Formula; Space group; System; Method; Result
CuAsF4; Cmmm, #65; under an applied pressure of 6 GPa; PBEsol; V/N 12.4 Å³ per atom
3C-silicon carbide; -; uniaxially strained by -0.5% along [001]; non-SCC DFTB (tight binding); lowest optical phonon frequency at Γ (imaginary shown as negative) 761.2 cm⁻¹